We ran DFT (r2SCAN) on an In atom (bonded to 5 O; 3.73 Å from the defect) at interstitial H (charge +1; as a hydroxyl; nearest metals In at 2.6 Å, In at 2.7 Å, In at 3.0 Å, In at 3.1 Å and In at 3.1 Å) in amorphous indium-zinc oxide (2:1 In:Zn) (remark: not checked against measurements; a learned potential made the glass; includes a lasting rearrangement of the glass; without the cell's charged background, about 0.2 eV higher per unit of positive charge; with the core hole its sign may differ) and found that its initial-state contribution to the In 1s binding energy shift from the average over In atoms in the defect-free film is -0.47 eV and its initial-state contribution to the In 1s binding energy shift, referenced to the same atom with no defect present is 0.31 eV.
We ran DFT (r2SCAN) on an In atom (bonded to 5 O; to 4 O without the defect; 3.88 Å from the defect) at an O vacancy holding two H (charge 0; as two H on metals; the missing O was bonded to 2 In and 2 Ga; nearest metals Ga at 1.8 Å, In at 2.3 Å, Ga at 2.5 Å, In at 2.6 Å and Ga at 3.5 Å) in amorphous In-Ga oxide (In:Ga = 3:1) (remark: not checked against measurements; a learned potential made the glass; with the core hole its sign may differ) and found that its initial-state contribution to the In 1s binding energy shift from the average over In atoms in the defect-free film is 0.20 eV and its initial-state contribution to the In 1s binding energy shift, referenced to the same atom with no defect present is 0.00 eV.
We ran DFT (r2SCAN) on an In atom (bonded to 6 O; 3.15 Å from the defect) at an O vacancy holding two H (charge +2; as one H on metal and a hydroxyl; the missing O was bonded to 3 In; nearest metals In at 1.9 Å, In at 2.2 Å, In at 2.7 Å, In at 3.1 Å and In at 3.3 Å) in amorphous indium-zinc oxide (5:1 In:Zn) (remark: not checked against measurements; a learned potential made the glass; without the cell's charged background, about 0.2 eV higher per unit of positive charge; with the core hole its sign may differ) and found that its initial-state contribution to the In 1s binding energy shift from the average over In atoms in the defect-free film is -0.46 eV and its initial-state contribution to the In 1s binding energy shift, referenced to the same atom with no defect present is 0.12 eV.
When an In atom (bonded to 6 O; to 5 O without the defect; 3.85 Å from the defect) at an O vacancy (charge 0; the missing O was bonded to 2 In and 2 Ga; nearest metals In at 1.7 Å, Ga at 1.7 Å, In at 2.1 Å, Ga at 2.9 Å and Ga at 3.6 Å) in amorphous indium-gallium oxide (2:1 In:Ga) is calculated with DFT (r2SCAN) (remark: not checked against measurements; a learned potential made the glass; includes a lasting rearrangement of the glass; with the core hole its sign may differ), the initial-state contribution to the In 1s binding energy shift from the average over In atoms in the defect-free film is -0.46 eV and the initial-state contribution to the In 1s binding energy shift, referenced to the same atom with no defect present is -0.30 eV.